Relaxed structures from a DFT study of Cu on Ga's site at the P core of the 30° Shockley partial in GaP (F-43m)

They can include metastable forms and reference structures, such as a clean host or a free molecule. Learned potentials proposed many of the starting structures, and made any amorphous part.

The defect in the dipole's cell (CuGa287P288, charge -1, net moment 1 μB), relaxed in r2SCAN:
576
Lattice="20.6184 -18.908 0.9328 19.5518 18.908 -0.8187 0 0 15.4207" pbc="T T T"
P 12.013 9.037 -0.352
Ga 27.619 9.834 -0.271
P 16.52 5.881 -0.184
Ga 25.437 6.673 -0.196
P 18.735 9.026 -0.159
P 25.41 9.03 -0.198
Ga 14.256 9.817 -0.23
Ga 20.963 9.812 -0.151
P 14.286 12.185 -0.201
Ga 23.281 3.529 -0.095
P 23.219 5.888 -0.146
Ga 18.751 6.664 -0.149
P 20.97 12.173 -0.115
Ga 16.528 12.967 -0.127
Ga 23.192 12.962 -0.139
P 23.218 15.32 -0.064
Ga 21.173 0.382 0.041
P 16.594 15.329 -0.041
Ga 18.836 16.132 -0.014
P 12.399 -0.497 0.069
Ga 25.827 -2.746 0.227
Ga 12.506 -2.812 0.307
P 30.427 -3.449 0.386
Ga 10.313 -6.045 0.459
Ga 30.409 -5.836 0.477
P 10.348 -3.738 0.472
P 8.069 -6.735 0.579
Ga 5.872 -2.781 0.7
Ga 32.696 -2.702 0.825
P 5.907 -0.409 0.842
Ga 3.763 0.423 0.938
P 39.646 -0.407 1.064
Ga 37.442 0.395 1.12
P 32.87 -0.355 1.229
P 4.057 2.773 1.158
Ga 6.331 3.54 1.216
P 6.384 5.904 1.316
Ga 33.164 3.605 1.443
P 33.199 5.954 1.479
Ga 8.645 6.649 1.483
P 10.976 2.672 1.594
P 30.952 2.888 1.61
P 13.154 5.879 1.644
Ga 28.757 6.732 1.613
P 28.742 9.077 1.636
Ga 10.894 9.854 1.55
P 9.201 -0.606 1.659
Ga 13.197 3.509 1.707
P 26.557 5.902 1.723
Ga 15.39 6.666 1.728
P 15.383 9.032 1.711
Ga 24.298 9.811 1.739
P 17.708 2.74 1.826
P 24.403 2.747 1.836
Ga 19.933 3.524 1.841
Ga 26.612 3.54 1.775
P 19.877 5.884 1.787
Ga 22.101 6.667 1.781
P 22.076 9.027 1.773
Ga 17.618 9.815 1.766
P 17.637 12.179 1.803
P 24.294 12.168 1.771
Ga 19.868 12.967 1.823
P 28.888 -0.39 1.881
Ga 24.532 0.388 1.933
P 19.921 15.329 1.906
Ga 22.149 16.131 1.891
P 15.624 -0.408 2.011
P 22.321 -0.404 1.968
Ga 11.317 0.34 1.962
Ga 17.836 0.385 1.977
P 18.011 -16.143 2.123
Ga 20.235 -15.345 2.091
P 20.233 -3.545 2.105
Ga 15.773 -2.761 2.135
Ga 22.456 -2.761 2.106
P 20.297 -12.984 2.165
Ga 15.863 -12.181 2.224
Ga 22.529 -12.198 2.174
P 15.867 -9.826 2.249
P 22.551 -9.835 2.201
Ga 24.787 -9.054 2.242
Ga 18.088 -9.044 2.204
P 18.067 -6.687 2.188
P 24.779 -6.69 2.217
Ga 20.29 -5.903 2.171
P 13.579 -3.581 2.243
P 26.974 -3.536 2.195
Ga 29.206 -2.709 2.236
Ga 30.941 0.629 2.241
Ga 13.615 -5.929 2.275
Ga 27.015 -5.898 2.285
Ga 9.194 -2.888 2.327
P 29.28 -9.871 2.383
Ga 11.417 -9.07 2.377
P 11.403 -6.723 2.406
P 31.534 -6.67 2.438
Ga 6.957 -5.958 2.52
Ga 33.786 -5.914 2.649
P 6.976 -3.61 2.575
P 33.84 -3.55 2.734
Ga 7.218 0.385 2.652
Ga 36.106 -2.779 2.827
P 2.733 -0.408 2.871
Ga 0.537 0.402 2.924
P 36.34 -0.419 3.03
Ga 34.147 0.363 3.127
P 7.496 2.71 3.135
P 34.248 2.754 3.328
P 9.774 5.826 3.446
Ga 32.095 6.724 3.428
Ga 9.786 3.429 3.451
Ga 29.884 3.698 3.549
P 29.856 6.021 3.541
Ga 12.011 6.654 3.547
P 12.014 9.038 3.505
Ga 14.256 9.822 3.627
Ga 27.632 9.837 3.582
P 14.342 2.735 3.686
P 27.725 2.758 3.696
Ga 16.577 3.521 3.738
P 16.522 5.884 3.673
P 23.225 5.89 3.706
Ga 18.754 6.667 3.708
Ga 25.443 6.682 3.656
P 18.738 9.03 3.696
P 25.415 9.04 3.656
Ga 20.967 9.816 3.705
P 14.279 12.192 3.657
P 20.981 12.179 3.74
Ga 16.521 12.968 3.733
Ga 23.206 12.97 3.715
Ga 27.8 0.375 3.824
P 21.068 2.743 3.778
Ga 23.282 3.53 3.757
P 16.577 15.33 3.824
P 23.26 15.335 3.788
Ga 18.817 16.129 3.846
P 18.994 -0.403 3.898
P 25.604 -0.404 3.9
Ga 14.469 0.382 3.921
Ga 21.201 0.386 3.883
P 21.332 -16.138 4.013
Ga 23.572 -15.342 4.024
Ga 19.112 -2.76 4.024
P 12.232 -0.423 4.037
Ga 16.903 -15.348 4.067
P 16.961 -12.984 4.136
P 23.641 -12.98 4.106
Ga 19.184 -12.196 4.101
P 19.199 -9.834 4.129
Ga 21.427 -9.049 4.125
P 21.411 -6.689 4.107
Ga 16.953 -5.907 4.119
Ga 23.643 -5.908 4.129
P 16.903 -3.551 4.058
P 23.588 -3.549 4.057
Ga 12.444 -2.771 4.148
Ga 25.817 -2.755 4.089
Ga 25.886 -12.201 4.166
P 25.916 -9.832 4.184
Ga 14.76 -9.054 4.192
P 14.741 -6.703 4.186
P 28.173 -6.669 4.237
P 30.442 -3.445 4.236
P 12.545 -9.843 4.273
Ga 28.163 -9.05 4.285
Ga 10.264 -5.898 4.326
Ga 30.414 -5.835 4.328
P 10.225 -3.513 4.345
P 8.063 -6.719 4.435
Ga 5.941 -2.789 4.548
Ga 32.733 -2.733 4.668
P 6.185 -0.421 4.652
Ga 31.009 0.626 4.723
Ga 3.943 0.396 4.761
P 39.58 -0.409 4.938
Ga 37.381 0.397 5.005
P 4.09 2.761 5.002
P 33.06 -0.412 5.074
Ga 6.352 3.53 5.059
P 6.395 5.899 5.16
Ga 33.184 3.611 5.279
P 33.207 5.958 5.337
Ga 8.648 6.656 5.337
P 30.987 2.872 5.426
Ga 10.895 9.859 5.405
P 10.94 2.669 5.492
P 13.147 5.871 5.508
Ga 28.752 6.74 5.493
P 28.741 9.083 5.5
Ga 13.191 3.499 5.584
Ga 26.603 3.545 5.611
P 19.883 5.887 5.642
P 26.553 5.907 5.579
Ga 15.389 6.663 5.586
Ga 22.106 6.669 5.634
P 15.381 9.03 5.565
P 22.078 9.028 5.628
Ga 17.619 9.813 5.621
Ga 24.299 9.809 5.595
P 24.292 12.165 5.632
P 29.064 -0.34 5.726
P 17.725 2.745 5.683
P 24.395 2.748 5.692
Ga 19.946 3.528 5.697
P 17.64 12.176 5.655
Ga 19.871 12.968 5.675
Ga 22.156 16.136 5.732
P 15.672 -0.407 5.821
P 22.299 -0.406 5.836
Ga 17.873 0.389 5.805
Ga 24.501 0.388 5.812
P 19.928 15.33 5.751
Ga 20.223 -15.343 5.949
P 17.997 -16.142 5.982
P 20.292 -12.981 6.022
Ga 22.524 -12.191 6.031
P 18.067 -6.687 6.05
Ga 20.289 -5.904 6.03
P 20.231 -3.546 5.966
P 26.996 -3.518 6.047
Ga 15.78 -2.763 5.973
Ga 22.452 -2.762 5.965
Ga 11.186 0.362 6.047
Ga 15.869 -12.179 6.08
P 15.87 -9.825 6.112
P 22.551 -9.829 6.056
Ga 18.09 -9.044 6.063
Ga 24.789 -9.046 6.099
P 24.786 -6.681 6.072
Ga 13.619 -5.922 6.112
Ga 27.025 -5.885 6.137
P 13.577 -3.566 6.057
Ga 29.234 -2.677 6.084
P 29.282 -9.868 6.237
Ga 11.419 -9.074 6.201
P 11.409 -6.728 6.202
P 31.531 -6.667 6.295
Ga 6.955 -5.967 6.387
Ga 9.166 -2.881 6.394
Ga 33.782 -5.91 6.514
P 6.955 -3.621 6.469
P 33.828 -3.546 6.613
Ga 36.09 -2.767 6.695
P 2.767 -0.401 6.661
Ga 0.564 0.403 6.731
Ga 7.091 0.409 6.701
P 36.27 -0.402 6.928
Ga 34.059 0.421 7.049
P 7.463 2.741 7.012
P 9.167 -0.59 7.081
P 34.235 2.786 7.194
Ga 9.766 3.459 7.345
P 9.765 5.847 7.306
Ga 32.088 6.732 7.283
Ga 29.891 3.595 7.384
P 29.872 5.954 7.388
Ga 12.009 6.663 7.408
P 12.015 9.044 7.359
Ga 27.622 9.835 7.44
P 14.371 2.74 7.544
P 27.707 2.775 7.541
P 16.531 5.895 7.529
Ga 25.439 6.675 7.515
P 25.412 9.032 7.513
Ga 14.26 9.822 7.482
P 14.287 12.189 7.51
Ga 27.878 0.422 7.618
P 21.068 2.743 7.639
Ga 16.593 3.536 7.592
Ga 23.283 3.531 7.616
P 23.221 5.889 7.564
Ga 18.762 6.673 7.563
P 18.74 9.033 7.552
Ga 20.967 9.816 7.561
P 20.972 12.176 7.596
Ga 16.53 12.969 7.584
Ga 23.194 12.962 7.572
P 23.218 15.321 7.647
P 25.664 -0.392 7.726
Ga 21.181 0.384 7.749
P 16.595 15.331 7.67
Ga 18.838 16.133 7.698
P 18.971 -0.4 7.765
Ga 14.629 0.393 7.756
P 21.34 -16.139 7.858
Ga 16.903 -15.345 7.93
Ga 23.581 -15.344 7.867
P 16.887 -3.545 7.914
P 23.597 -3.542 7.91
Ga 19.102 -2.757 7.88
Ga 25.828 -2.746 7.936
P 12.473 -0.434 7.863
P 16.962 -12.982 7.994
P 23.644 -12.982 7.951
Ga 19.185 -12.195 7.959
Ga 25.891 -12.209 8.015
P 19.203 -9.833 7.985
P 25.917 -9.838 8.036
Ga 14.747 -9.043 8.047
Ga 21.431 -9.047 7.982
P 14.723 -6.685 8.044
P 21.417 -6.687 7.962
Ga 16.943 -5.902 7.975
Ga 23.648 -5.902 7.984
Ga 12.501 -2.798 8.004
P 12.526 -9.82 8.131
Ga 28.16 -9.048 8.138
P 28.169 -6.668 8.092
P 30.427 -3.448 8.096
Ga 10.32 -6.049 8.174
Ga 30.409 -5.835 8.186
P 10.352 -3.736 8.187
P 8.073 -6.733 8.29
Ga 5.872 -2.785 8.413
Ga 32.696 -2.702 8.536
P 5.918 -0.409 8.553
Ga 3.769 0.424 8.648
P 39.646 -0.407 8.776
Ga 37.442 0.395 8.832
P 32.869 -0.355 8.94
P 4.06 2.775 8.866
Ga 6.333 3.542 8.933
P 6.385 5.908 9.024
Ga 33.164 3.605 9.153
P 33.2 5.954 9.191
Ga 8.64 6.668 9.199
P 9.237 -0.589 9.347
P 10.98 2.698 9.33
P 30.952 2.888 9.32
Ga 28.758 6.736 9.324
P 28.744 9.082 9.348
Ga 10.895 9.859 9.262
Ga 13.208 3.524 9.434
P 13.159 5.891 9.36
P 26.559 5.905 9.435
Ga 15.396 6.674 9.443
P 15.386 9.039 9.423
P 17.722 2.747 9.544
P 24.404 2.748 9.547
Ga 26.613 3.542 9.486
P 19.883 5.889 9.499
Ga 22.106 6.672 9.493
P 22.081 9.032 9.485
Ga 17.621 9.82 9.478
Ga 24.302 9.816 9.45
P 17.639 12.182 9.514
P 24.3 12.173 9.482
Ga 19.871 12.97 9.535
P 28.887 -0.39 9.591
Ga 24.533 0.389 9.644
Ga 19.943 3.53 9.555
P 19.924 15.332 9.617
Ga 22.153 16.133 9.603
P 15.665 -0.399 9.729
P 22.323 -0.403 9.68
Ga 17.866 0.392 9.692
P 18.011 -16.143 9.833
Ga 20.234 -15.345 9.801
P 20.235 -3.544 9.816
Ga 15.778 -2.755 9.842
Ga 22.457 -2.759 9.817
Ga 11.343 0.378 9.756
P 20.297 -12.984 9.876
Ga 15.864 -12.181 9.935
Ga 22.529 -12.198 9.885
P 22.551 -9.835 9.912
Ga 18.089 -9.044 9.915
P 18.068 -6.686 9.899
P 24.779 -6.689 9.927
Ga 20.291 -5.902 9.881
P 26.974 -3.535 9.905
Ga 29.206 -2.709 9.947
P 15.868 -9.826 9.959
Ga 24.787 -9.052 9.953
Ga 13.612 -5.903 9.985
Ga 27.016 -5.897 9.995
P 13.571 -3.543 9.954
Ga 9.204 -2.873 10.043
Ga 30.94 0.629 9.951
P 29.278 -9.858 10.092
Ga 11.419 -9.062 10.09
P 11.405 -6.712 10.124
P 31.534 -6.666 10.149
Ga 6.963 -5.95 10.233
P 6.985 -3.601 10.286
Ga 33.787 -5.912 10.36
P 33.841 -3.549 10.445
Ga 7.233 0.398 10.36
Ga 36.106 -2.778 10.538
P 2.741 -0.406 10.582
Ga 0.542 0.402 10.634
P 36.339 -0.418 10.741
Ga 34.146 0.363 10.837
P 7.504 2.722 10.84
P 34.248 2.754 11.038
P 9.768 5.848 11.149
Ga 32.096 6.726 11.138
Ga 9.795 3.457 11.204
P 12.015 9.043 11.216
Ga 29.885 3.699 11.259
P 29.857 6.022 11.252
Ga 12.007 6.66 11.264
Ga 14.256 9.825 11.339
Ga 27.636 9.848 11.294
P 14.347 2.738 11.399
P 27.726 2.759 11.407
P 16.525 5.888 11.385
P 23.229 5.893 11.418
Ga 18.756 6.671 11.42
Ga 25.446 6.687 11.368
P 18.741 9.033 11.407
P 25.42 9.046 11.367
Ga 20.969 9.82 11.416
P 14.279 12.194 11.368
Ga 16.522 12.969 11.444
Ga 23.21 12.975 11.427
Ga 27.8 0.375 11.535
P 21.072 2.745 11.492
Ga 16.575 3.526 11.451
Ga 23.285 3.532 11.469
P 20.984 12.182 11.45
P 16.578 15.331 11.535
P 23.268 15.339 11.5
P 19.003 -0.402 11.617
P 25.604 -0.404 11.611
Ga 14.468 0.379 11.617
Ga 21.206 0.387 11.598
Ga 18.818 16.13 11.557
P 21.333 -16.138 11.723
Ga 23.573 -15.342 11.734
Ga 19.112 -2.758 11.734
Ga 16.904 -15.348 11.777
P 16.962 -12.984 11.846
P 23.642 -12.98 11.815
Ga 19.184 -12.195 11.812
P 19.2 -9.833 11.839
Ga 21.428 -9.049 11.836
P 21.412 -6.688 11.818
Ga 16.953 -5.904 11.828
Ga 23.643 -5.908 11.84
P 16.902 -3.549 11.767
P 23.588 -3.549 11.768
Ga 25.817 -2.755 11.8
P 12.244 -0.343 11.827
Ga 25.888 -12.201 11.877
P 25.917 -9.832 11.894
Ga 14.759 -9.047 11.898
P 14.739 -6.695 11.89
P 28.172 -6.665 11.948
P 30.442 -3.444 11.946
Ga 12.449 -2.695 11.872
P 12.546 -9.84 11.984
Ga 28.162 -9.045 11.997
Ga 10.268 -5.866 12.041
Ga 30.414 -5.833 12.04
P 8.07 -6.705 12.147
P 10.236 -3.474 12.065
Ga 5.951 -2.779 12.264
Ga 32.733 -2.733 12.378
P 6.205 -0.415 12.365
Ga 31.009 0.626 12.433
Ga 3.958 0.397 12.472
P 39.582 -0.408 12.647
Ga 37.382 0.398 12.715
P 4.09 2.762 12.711
P 33.06 -0.412 12.784
Ga 6.351 3.527 12.769
P 6.396 5.898 12.869
Ga 33.185 3.61 12.988
P 33.207 5.958 13.046
Ga 8.649 6.659 13.049
P 10.887 2.57 13.149
P 30.988 2.872 13.136
Ga 10.894 9.859 13.117
P 13.132 5.844 13.213
Ga 28.753 6.741 13.203
P 28.742 9.085 13.21
Ga 13.112 3.451 13.275
Ga 26.604 3.545 13.322
P 26.554 5.907 13.29
Ga 15.372 6.649 13.295
Ga 22.106 6.671 13.345
P 15.376 9.021 13.275
P 22.08 9.031 13.339
Ga 17.614 9.808 13.331
Ga 24.302 9.816 13.305
P 24.3 12.174 13.342
P 29.064 -0.34 13.436
P 17.721 2.743 13.394
P 24.396 2.748 13.404
Ga 19.941 3.527 13.408
P 19.883 5.887 13.352
P 17.639 12.173 13.365
Ga 19.87 12.966 13.385
Ga 22.158 16.136 13.442
P 15.666 -0.408 13.529
Ga 17.864 0.386 13.519
Ga 24.501 0.388 13.525
P 19.928 15.329 13.461
P 22.299 -0.406 13.551
P 17.997 -16.141 13.692
Ga 20.225 -15.343 13.66
P 20.293 -12.981 13.732
Ga 22.525 -12.191 13.741
Ga 20.288 -5.903 13.74
P 20.23 -3.545 13.677
Ga 15.773 -2.761 13.682
Ga 22.451 -2.762 13.676
Ga 15.869 -12.178 13.789
P 15.869 -9.823 13.818
P 22.551 -9.829 13.767
Ga 18.089 -9.042 13.773
Ga 24.79 -9.046 13.811
P 18.066 -6.685 13.76
P 24.786 -6.681 13.783
Ga 13.618 -5.915 13.817
Ga 27.026 -5.885 13.85
P 13.573 -3.565 13.763
P 26.996 -3.518 13.758
Ga 29.234 -2.677 13.795
Cu 11.145 0.333 13.755
P 29.28 -9.864 13.948
Ga 11.418 -9.068 13.91
P 11.408 -6.722 13.91
P 31.531 -6.666 14.006
Ga 6.964 -5.946 14.099
Ga 9.186 -2.8 14.118
Ga 33.782 -5.91 14.225
P 6.978 -3.596 14.183
P 33.828 -3.545 14.323
Ga 36.09 -2.767 14.405
P 2.769 -0.4 14.368
Ga 0.566 0.403 14.439
Ga 7.12 0.398 14.428
P 36.27 -0.402 14.638
P 7.452 2.739 14.721
P 9.224 -0.511 14.826
Ga 34.059 0.421 14.759
P 34.236 2.786 14.904
Ga 9.768 3.423 14.992
P 9.764 5.827 15.01
Ga 32.088 6.731 14.992
Ga 29.892 3.594 15.093
P 29.872 5.953 15.098
Ga 12.001 6.652 15.109
P 14.337 2.713 15.234
Ga 27.878 0.421 15.329
P 21.064 2.741 15.349
P 27.708 2.775 15.252
Ga 16.561 3.517 15.294
P 25.665 -0.392 15.438
Ga 14.548 0.355 15.442
P 18.961 -0.402 15.479
P 21.341 -16.139 15.569
Ga 16.903 -15.345 15.64
Ga 23.582 -15.345 15.577
P 16.883 -3.545 15.625
P 23.597 -3.543 15.62
Ga 19.097 -2.758 15.591
P 16.962 -12.981 15.703
P 23.645 -12.983 15.662
Ga 19.185 -12.194 15.669
Ga 25.893 -12.212 15.724
P 19.203 -9.833 15.695
P 25.918 -9.84 15.747
Ga 21.43 -9.047 15.693
P 14.723 -6.69 15.748
P 21.417 -6.687 15.673
Ga 16.941 -5.902 15.686
Ga 23.648 -5.903 15.694
P 12.526 -9.822 15.838
Ga 14.748 -9.045 15.754
P 28.169 -6.671 15.805
Ga 28.161 -9.051 15.851
